First-principles data

OH-terminated amorphous SiO2 (4.1 OH nm⁻²), reaction O-H* + Ru(C6H6)(chd) → O-Ru(C6H6)(chd·H)* (Ru(C6H6)(chd) = (benzene)(1,3-cyclohexadiene)ruthenium) at a full inhibitor layer of bis(dimethylamino)dimethylsilane (bound by SiMe2(NMe2)2 + H* → SiC4H12N* + C2H7N; 2.1 per nm²), 1.45 nm² of surface per supercell | r²SCAN+rVV10 (remark: one patch of a glass that a learned potential made; the slab has a lower form) | Bader net atomic charge of the reacting O at the saddle point: -1.56 e | Bader net atomic charge of the reacting H at the saddle point: 0.22 e | Bader net atomic charge of the reacting Ru at the saddle point: 0.81 e | Bader net atomic charge of the reacting C at the saddle point: -0.13 e